r2SCAN+U gives Cs1 F7 Fe2 (Pmc2$_{1}$, No. 26) a calculated band gap of 3.93 eV.

Experiment gives MnO2 (β) a band gap of 0.26 eV (thermal gap from intrinsic conduction, intrinsic conductivity vs temperature). DFT (PBE) predicts that MnO2 (C2/m) has a calculated band gap of 0.32 eV.

r2SCAN+U+rVV10 gives BaCrCl4 (I4/mcm) a calculated band gap of 2.48 eV.

hybrid DFT (HSE06) predicts that Ge1 In2 P2 (R3m, No. 160) has a calculated band gap of 0.72 eV.

DFT (r2SCAN) gives RbBaTl4 (P6/mmm) a calculated band gap of 0.00 eV.

hybrid DFT (HSE06) predicts that As2 Sr1 Th1 (R$\bar{3}$m, No. 166) has a calculated band gap of 0.74 eV.

r2SCAN+rVV10 gives Lu2 Te4 Yb1 (Cm, No. 8) a calculated band gap of 0.00 eV.

In experiments on CuBr (F-43m), the band gap is 2.98 eV (zincblende). r2SCANh gives zinc-blende copper(I) bromide a calculated band gap of 1.79 eV.

hybrid DFT (HSE06) predicts that LiBiO2 (Cc) has a calculated band gap of 1.57 eV.

hybrid DFT (HSE06) gives Bi4 Br2 O9 Te2 (P4mm, No. 99) a calculated band gap of 3.02 eV.

r2SCAN+rVV10 predicts that Hg3 O4 Tl4 (P2/m, No. 10) has a calculated band gap of 0.91 eV.

hybrid DFT (HSE06) gives HfTeSe (C2/m) a calculated band gap of 0.34 eV.

an optimally tuned hybrid with spin-orbit coupling predicts that Au1 F1 Hg2 S2 (C2, No. 5) has a calculated band gap of 2.93 eV.

DD-r2SCANH with spin-orbit coupling gives NH4I7 (R3m) a calculated band gap of 1.82 eV.

hybrid DFT (HSE06) gives Lu2CdTiO6 (R3) a calculated band gap of 4.76 eV.

an optimally tuned hybrid gives Li1 N2 P1 (Pna2$_{1}$, No. 33) a calculated band gap of 7.31 eV.